Simulation summary

ZnMnTeO6 [P-31c, #163] / r²SCAN+U / minimum Mn–O interatomic distance: 1.90 angstrom / minimum Te–O interatomic distance: 1.93 angstrom / minimum Zn–O interatomic distance: 2.15 angstrom
CaTiTeO6 [P312] / DFT (r2SCAN) / minimum Te–O interatomic distance: 1.93 angstrom / minimum Ti–O interatomic distance: 1.97 angstrom / minimum Ca–O interatomic distance: 2.40 angstrom
Cu2ZnSnSe3S [P1, #1] / DFT (r2SCAN) / minimum Cu–S interatomic distance: 2.27 angstrom / minimum Zn–S interatomic distance: 2.35 angstrom / minimum Cu–Se interatomic distance: 2.42 angstrom / minimum Sn–S interatomic distance: 2.48 angstrom
KErW2O8 [C2/c, #15] / DFT (r2SCAN) / minimum W–O interatomic distance: 1.78 angstrom / minimum Er–O interatomic distance: 2.24 angstrom / minimum K–O interatomic distance: 2.77 angstrom
AgPdO2 [P2/m] / DFT (r2SCAN) / minimum Pd–O interatomic distance: 2.01 angstrom / minimum Ag–O interatomic distance: 2.10 angstrom
NaFe3(SO4)2(OH)6 [C2, #5] / r²SCAN+U / minimum H–O interatomic distance: 0.97 angstrom / minimum S–O interatomic distance: 1.47 angstrom / minimum Fe–O interatomic distance: 1.99 angstrom / minimum Na–O interatomic distance: 2.63 angstrom
Cu2AlBSe4 [I-4] / DFT (r2SCAN) / minimum B–Se interatomic distance: 2.09 angstrom / minimum Cu–Se interatomic distance: 2.38 angstrom / minimum Al–Se interatomic distance: 2.40 angstrom
LaAl4 [I4/mmm, #139] / DFT (r2SCAN) / dNN(Al–Al): 2.57 angstrom / minimum La–Al interatomic distance: 3.34 angstrom
Cu2ZnSnTeSe3 [Cm, #8] / r²SCAN+rVV10 / minimum Cu–Se interatomic distance: 2.40 angstrom / minimum Zn–Se interatomic distance: 2.46 angstrom / minimum Cu–Te interatomic distance: 2.54 angstrom / minimum Sn–Se interatomic distance: 2.58 angstrom
CuCo(PO4)2 [P2_1/m, #11] / r²SCAN+U / minimum P–O interatomic distance: 1.50 angstrom / minimum Cu–O interatomic distance: 1.80 angstrom / minimum Co–O interatomic distance: 1.90 angstrom
monoclinic Bi4Ti3O12 / DFT (r2SCAN) / minimum Ti–O interatomic distance: 1.75 angstrom / minimum Bi–O interatomic distance: 2.19 angstrom
Cd3BeTe4 [P-43m, #215] / r²SCAN+rVV10 / minimum Be–Te interatomic distance: 2.48 angstrom / minimum Cd–Te interatomic distance: 2.82 angstrom
LiGdCl4 [I4_1/a, #88] / DFT (r2SCAN) / minimum Li–Cl interatomic distance: 2.38 angstrom / minimum Gd–Cl interatomic distance: 2.76 angstrom
Ba4GaTaO8 [Cmmm, #65] / DFT (r2SCAN) / minimum Ga–O interatomic distance: 1.97 angstrom / minimum Ta–O interatomic distance: 1.99 angstrom / minimum Ba–O interatomic distance: 2.70 angstrom
RhS2Br12 [R-3m] / r²SCAN+rVV10 / minimum S–Br interatomic distance: 2.26 angstrom / minimum Rh–Br interatomic distance: 2.47 angstrom
Sr2AlNbO6 [Fm-3m, #225] / DFT (r2SCAN) / minimum Al–O interatomic distance: 1.91 angstrom / minimum Nb–O interatomic distance: 1.98 angstrom / minimum Sr–O interatomic distance: 2.75 angstrom
CsAuSe3 [C2/c, #15] / r²SCAN+rVV10 / dNN(Se–Se): 2.40 angstrom / minimum Au–Se interatomic distance: 2.42 angstrom / minimum Cs–Se interatomic distance: 3.54 angstrom
Ni2FePdO6 [R3, #146] / r²SCAN+U / minimum Fe–O interatomic distance: 1.96 angstrom / minimum Ni–O interatomic distance: 1.98 angstrom / minimum Pd–O interatomic distance: 2.00 angstrom
BaMn2O3 [Immm, #71] / r²SCAN+U / minimum Mn–O interatomic distance: 2.06 angstrom / minimum Ba–O interatomic distance: 2.82 angstrom
Ba3Sr2Si2N6 [C2/c, #15] / DFT (r2SCAN) / minimum Si–N interatomic distance: 1.74 angstrom / minimum Sr–N interatomic distance: 2.51 angstrom / minimum Ba–N interatomic distance: 2.65 angstrom
huntite-type CeSc3(BO3)4 / r²SCAN+U / minimum B–O interatomic distance: 1.37 angstrom / minimum Sc–O interatomic distance: 2.06 angstrom / minimum Ce–O interatomic distance: 2.46 angstrom
Ca2SnBr6 [P-31m] / r²SCAN+rVV10 / minimum Ca–Br interatomic distance: 2.90 angstrom / minimum Sn–Br interatomic distance: 2.98 angstrom
SrCuP [P6_3/mmc, #194] / DFT (r2SCAN) / minimum Cu–P interatomic distance: 2.37 angstrom / minimum Sr–P interatomic distance: 3.18 angstrom
CoPTe [Pmn2_1, #31] / DFT (r2SCAN) / minimum Co–P interatomic distance: 2.28 angstrom / minimum Co–Te interatomic distance: 2.50 angstrom